{"formula": "ScTaO4", "sg": "Cmmm", "case": "-1% biaxial strain in the (100) plane", "xc": "PBEsol", "ε_s": 50.0}
{"formula": "SrCaTi2O6", "sg": "I-42m", "case": "-3.6% biaxial strain in the (001) plane, other dimensions held", "xc": "r2SCAN", "ε_s": 93.3, "lab value": "unstrained Sr0.5Ca0.5TiO3 (alloy): static permittivity 236 (ceramic, at 1.2 GHz)"}